Calculated properties

With r2SCAN+rVV10 with HSE06 band edges, we obtain for Ti_Nb in sulvanite NbCu3Te4 (under the most favorable growth conditions for the defect) a formation energy E_f of the defect with charge 0 for a Fermi level at the top of the valence band of 0.44 eV and a formation energy E_f of the defect with charge -1 for a Fermi level at the top of the valence band of 0.52 eV.